crystal & symmetry & functional & result \\
\hline
chalcopyrite AgAlS$_2$ & - & r²SCAN's bands fitted to HSE06's (with spin-orbit coupling) & E$_g$ of the adopted band structure in HSE06 with spin-orbit interaction 3.15 eV \\
Ba3Mg3(TeO6)(PO4)2 & P321 & HSE06 & E$_f$ -2.6 eV per atom \\